{"compound": "cubic Ba₂RhTiO₆", "space_group": "Fm3̄m, no. 225", "method": "r2SCAN meta-GGA", "Curie temperature [K]": 218, "spin wave stiffness [meV Å²]": 571, "exchange stiffness [pJ/m]": 1.8}
{"compound": "orthorhombic Cr₂FeNi", "space_group": "Cmm2, no. 35", "method": "r2SCAN meta-GGA", "resistivity times mean free path along worst axis [×10⁻¹⁶ Ω m²]": 23.0, "spin polarisation of current [%]": 27}
{"compound": "Hf4CoGe", "space_group": "P4/mcc", "method": "r2SCAN + spin-orbit coupling", "orbital moments (spins along c, Co) [μB]": 0.000, "orbital moments (spins along [110], Co) [μB]": 0.014}
{"compound": "hexagonal W₂Co₃Si", "space_group": "P6₃/mmc, no. 194", "method": "r2SCAN + spin-orbit coupling", "magnetic anisotropy constant [MJ/m³]": -3.00, "magnetic anisotropy energy [meV per magnetic atom]": -0.44}
{"compound": "hexagonal La₃IrIn₅", "space_group": "P6̄2m, no. 189", "system": "Ir-193 Mossbauer data", "method": "r2SCAN meta-GGA", "quadrupole splitting (Ir) [mm/s]": -0.90, "field gradient Vzz (Ir) [×10²¹ V/m²]": -5.85, "field gradient's asymmetry (Ir)": 0.00}
{"compound": "tetragonal V₂AuAl", "space_group": "P4/mmm, no. 123", "method": "r2SCAN meta-GGA", "field gradient Vzz (Au) [×10²¹ V/m²]": -30.9, "field gradient's asymmetry (Au)": 0.00}
{"compound": "tetragonal ordered Ba₀.₅Sr₁.₅Mg", "space_group": "P4/mmm, no. 123", "method": "r2SCAN meta-GGA", "resistivity times mean free path along worst axis [×10⁻¹⁶ Ω m²]": 259}
{"compound": "In2(HPO3)3", "space_group": "P63/m", "system": "at 300 K", "method": "r2SCAN meta-GGA", "median free path (heat carriers) [nm]": 31, "median lifetime (heat carriers) [ps]": 13}